{"compound": "Ru(0001) (clean surface)", "system": "surface Ru atom (bonded to 9 Ru, and to C and Ru of the adsorbate; 0.1 Å above the adsorbate-free surface's top heavy atom) beside intact adsorbed RuCp2, 0.99 nm⁻² coverage", "method": "r²SCAN ΔSCF on r²SCAN+rVV10 geometries", "remark": "its lab check passed, but had no case like this; partly dissociated, with a bond stretched by over 18%", "EB(Ru 3d5/2) (EF = 0, calibrated to one experimental line) [eV]": 279.84, "Ru 3d5/2 BE shift from the substrate signal [eV]": -0.16, "initial-state contribution to the Ru 3d5/2 core-level shift relative to the substrate peak [eV]": -0.13, "final-state (screening) contribution to the Ru 3d5/2 binding energy shift from the substrate line [eV]": -0.03}